Computed values

| crystal | space group | system | functional | result |
|---|---|---|---|---|
| Ba1 Ga2 O4 | Cc, No. 9 | 600 K | DFT-r2SCAN | lattice thermal conductivity 1.5 W/(m K); isotopically pure lattice thermal conductivity 1.5 W/(m K); lattice thermal conductivity in 100 nm grains 1.2 W/(m K); lattice thermal diffusivity 0.61 mm²/s; isochoric heat capacity 2.37 MJ/(m³ K); heat capacity weighted anharmonic linewidth percent of frequency 4.3 |
| Mg2FeO4 | Cmmm | at 300 K | r2SCAN+U | lattice thermal conductivity 24 W/(m K); isotopically pure lattice thermal conductivity 25 W/(m K); lattice thermal conductivity in 100 nm grains 16 W/(m K); lattice thermal diffusivity 8.2 mm²/s; isochoric heat capacity 2.89 MJ/(m³ K); heat capacity weighted anharmonic linewidth percent of frequency 0.90 |
| AgFeS2 | I-42d | at 300 K | DFT-r2SCAN | lattice thermal conductivity 1.2 W/(m K); isotopically pure lattice thermal conductivity 1.2 W/(m K); lattice thermal conductivity in 100 nm grains 0.83 W/(m K); lattice thermal diffusivity 0.66 mm²/s; isochoric heat capacity 1.82 MJ/(m³ K); heat capacity weighted anharmonic linewidth percent of frequency 4.8 |
| alpha-NaMnO2 | C2/m, No. 12 | 600 K | r2SCAN+U | lattice thermal conductivity (a) 3.6 W/(m K); lattice thermal conductivity (b) 13 W/(m K); lattice thermal conductivity (c) 2.9 W/(m K) |
| Ga1 O4 Sb1 | P2_1/c, No. 14 | 300 K | DFT-r2SCAN | lattice thermal conductivity 20 W/(m K); isotopically pure lattice thermal conductivity 20 W/(m K); lattice thermal conductivity in 100 nm grains 12 W/(m K); lattice thermal diffusivity 7.2 mm²/s; isochoric heat capacity 2.77 MJ/(m³ K); heat capacity weighted anharmonic linewidth percent of frequency 1.1 |
| CaFe2O4-type CaGa2O4 | - | 300 K | DFT-r2SCAN | lattice thermal conductivity 7.8 W/(m K); isotopically pure lattice thermal conductivity 7.9 W/(m K); lattice thermal conductivity in 100 nm grains 5.9 W/(m K); lattice thermal diffusivity 2.5 mm²/s; isochoric heat capacity 3.11 MJ/(m³ K); heat capacity weighted anharmonic linewidth percent of frequency 2.2 |
| ordered Sr0.8Ca0.2Te | I4/mmm, No. 139 | 600 K | r2SCAN+rVV10 | lattice thermal conductivity (a) 3.8 W/(m K); lattice thermal conductivity (b) 3.8 W/(m K); lattice thermal conductivity (c) 2.8 W/(m K) |
| Ba2V(BO3)2 | C2/m | at 300 K | r2SCAN+U | lattice thermal conductivity (a) 3.8 W/(m K); lattice thermal conductivity (b) 2.9 W/(m K); lattice thermal conductivity (c) 2.3 W/(m K) |